According to AFQMC on cohesion (against r2SCAN), beta-Mg3As2 [P-3m1] has a ΔE_coh (AFQMC − DFT) of -0.05 eV per atom.

According to AFQMC on cohesion (against r2SCAN), tetragonal AgCuCdSiS₄ [I-4] has a ΔE_coh (AFQMC − DFT) of 0.04 eV per atom.

At the AFQMC on cohesion (against r2SCAN) level, Ruddlesden–Popper Sr₃Ti₂O₇ shows a ΔE_coh (AFQMC − DFT) of -0.19 eV per atom.

At the AFQMC on cohesion (against r2SCAN+rVV10) level, SrBe2N2 [I4/mcm] shows a ΔE_coh (AFQMC − DFT) of -0.23 eV per atom.